DFT results

With r²SCAN+rVV10 with HSE06 band edges, we obtain for a bilayer with CdPSe3 on top of WS2 a conduction-band offset (CdPSe3 minus WS2) of -0.060 eV.
With r²SCAN, we obtain for the interface between amorphous Er0.7Hf0.3O1.65 and 3C-SiC (remark: a learned potential made the glass; this method failed its lab check) a density of the dielectric of 8.955 g/cm³ and an insulator's high-frequency relative permittivity ε∞ of 3.889.
With HSE06 + SOC, we obtain for the interface of InSb with Mg0.375Cd0.625Te grown on Mg0.375Cd0.625Te(110) a valence-band offset (InSb minus Mg0.375Cd0.625Te) of 1.047 eV, a calculated band gap of InSb of 0.097 eV and a calculated band gap of Mg0.375Cd0.625Te of 1.856 eV.
With dielectric-dependent PBE0, we obtain for the interface between amorphous Si0.6Zr0.4O1.71N0.19 and 4H-SiC (remark: a learned potential made the glass) a calculated insulator bandgap Eg of 6.633 eV.